{"formula": "TaGeSb", "sg": "P4/nmm", "case": "(100) surface, 11.1 Å film", "xc": "r²SCAN+SOC", "remark": "doubtful: it includes the strain energy of another functional's geometry", "surface energy [J m-2]": 1.50}
{"formula": "KAsF6", "sg": "C2/m", "case": "(001) surface, 8.4 Å film", "xc": "HSE06", "surface energy [J m-2]": 0.03}
{"formula": "YPtAs", "sg": "P63/mmc", "xc": "HSE12s", "DOS within ~0.4 eV of EF [states/eV per atom]": 0.206}
{"formula": "MgCu3O4", "sg": "Cmmm, #65", "xc": "TPSS", "DOS within ~0.4 eV of EF [states/eV per atom]": 0.456, "spin polarization P close to the Fermi level [%]": 1.20, "maximum atom-resolved spin moment [μB]": 0.619}
{"formula": "ordered Hf0.75Ti0.25Al2", "sg": "R3m, #160", "case": "Nb incorporated on the Ti sublattice (Nb_{Ti}), 1-in-4 replacement", "xc": "PET-MAD-S 1.6 (machine-learned potential)", "ΔE_sub [eV]": -0.02}
{"formula": "Cs2PbZn2S4", "sg": "C2/m, #12", "xc": "r2SCAN", "a [Å]": 15.96, "cell parameter along the b axis [Å]": 4.097, "c [Å]": 8.165}
{"formula": "Ag2CuAl", "sg": "P2/m, #10", "case": "neutral vacancy on the Cu sublattice (V_{Cu}), simulation box of 32 atoms", "xc": "vdW-DF", "DOS within ~0.4 eV of EF [states/eV per atom]": 0.278}
{"formula": "Cd3Zn2S3Te2", "sg": "I-4m2, #119", "case": "neutral vacancy on the Zn sublattice (V_{Zn}), simulation box of 30 atoms", "xc": "HSE06", "computed widest band gap in the vicinity of the Fermi level [eV]": 1.414, "computed E_LUMO − E_HOMO [eV]": 0.000}
{"formula": "InBSb2", "sg": "P3m1", "xc": "PBEsol", "formation energy [eV atom⁻¹]": 0.45}
{"formula": "AgBiSBr2", "sg": "Cmcm", "case": "neutral Bi-on-Ag antisite, 30-atom cell", "xc": "LDA", "remark": "doubtful", "net spin magnetic moment per cell [μB]": 0.402, "maximum atom-resolved spin moment [μB]": 0.191}
{"formula": "La3Pd", "case": "(100) film, ~7 Å thick, outermost La replaced by Y", "xc": "r2SCAN", "DOS within ~0.2 eV of EF [states/eV per atom]": 1.152}
{"formula": "CaY2Au2CuIn3", "sg": "Cm", "xc": "r2SCAN", "DOS within ~0.4 eV of EF [states/eV per atom]": 0.440}
{"formula": "CaIr2Al9", "sg": "P6/mmm, #191", "case": "Cu incorporated on the Ir sublattice (Cu_{Ir}), dopant: Cu, 25%", "xc": "r²SCAN-L", "DOS within ~0.4 eV of EF [states/eV per atom]": 0.260}
{"formula": "ordered In0.5Ga0.5Se", "sg": "P-6m2, #187", "case": "neutral vacancy on the In sublattice (V_{In}) (next to 1 In and 3 Se), simulation box of 48 atoms", "xc": "HSE06+D3(BJ)", "remark": "doubtful", "computed widest band gap in the vicinity of the Fermi level [eV]": 0.355, "net spin magnetic moment per cell [μB]": 0.500, "maximum atom-resolved spin moment [μB]": 0.036}
{"formula": "CrMn2Co", "sg": "P4/mmm, #123", "case": "(110) face, 4.0 Å slab", "xc": "r2SCAN", "remark": "doubtful", "net magnetic moment μ [μB per atom]": 1.22}
{"formula": "Ti10PdPt", "sg": "C2/m, #12", "xc": "WC", "DOS within ~0.4 eV of EF [states/eV per atom]": 1.398}
{"formula": "Al5GaS6", "sg": "Cm, #8", "xc": "rev-vdW-DF2", "mean atomic volume [A^3/atom]": 21.9}
{"formula": "Sr3Ti2SnO9", "sg": "P-3m1, #164", "case": "neutral Ti-on-Sr antisite defect (Ti_{Sr}) (site 1 of 2), simulation box of 30 atoms", "xc": "r²SCAN-L", "net spin magnetic moment per cell [μB]": 2, "maximum atom-resolved spin moment [μB]": 1.474}
{"formula": "InGa3Te3Se", "sg": "P3m1, #156", "case": "As incorporated on the Se sublattice (As_{Se}), 1-in-4 replacement", "xc": "HSE06+D3(BJ)", "remark": "doubtful: it includes the strain energy of another functional's geometry", "ΔE_sub [eV]": 1.65}
{"formula": "Zr5RhZn4", "sg": "P4/mmm", "xc": "HSE06", "DOS within ~0.2 eV of EF [states/eV per atom]": 0.377}
{"formula": "Ca3YAl8", "sg": "P3m1", "case": "Ti substituting for Ca (next to 12 Al and 4 Ca), 1 in 9", "xc": "r2SCAN", "DOS within ~0.4 eV of EF [states/eV per atom]": 0.506}
{"formula": "MnAuCuAl", "sg": "F-43m, #216", "case": "neutral Au-on-Mn antisite defect (Au_{Mn}), supercell size: 32 atoms, reference: pure elements", "xc": "r2SCAN", "defect formation enthalpy ΔHf [eV]": 0.72}
{"formula": "Pd2Te3", "sg": "R-3m, #166", "xc": "LDA", "DOS within ~0.4 eV of EF [states/eV per atom]": 0.564}
{"formula": "Ir6Al2B", "case": "(111) film, thickness t ≈ 9 Å (ordered-cell indices), Ga substitution at the outermost Al sites", "xc": "PBEsol", "average nearest-neighbor distance [Å]": 2.183, "thickness between the outermost atoms [Å]": 6.947, "distance from a substituted site to the nearest host atom in the film [Å]": 2.780}